Q: What does transition-state theory on optB88-vdW//r2SCAN+rVV10 (no better than guessing on published processes) give for the initial uptake of bis(ethylcyclopentadienyl)ruthenium after the inhibitor bis(dimethylamino)dimethylsilane (100 Pa; a layer with a one-molecule gap in each cell wherever it stays) on bare TiN(100) substrate compared with an amorphous Si3N4 substrate exposing 4.3 NH2 and 4.3 NH sites per nm² (10 Pa precursor partial pressure) (remark: r2SCAN+rVV10 missed its lab check on sticking probabilities; first steps on ideal surfaces, not a film's selectivity; one patch of a glass that a learned potential made; the limits are for a further step that takes 1 s or no time; the slab has a lower form; this approach missed its lab check on selectivity; uptake on Si3N4 is rough; uptake on TiN(100) is rough)?
A: The lower limit of log10 of the uptake rate on TiN(100) over that on Si3N4 at 350 °C is 9.8 and the upper limit of the base-10 logarithm of the uptake rate on TiN(100) relative to Si3N4 at 350 °C is 11.8.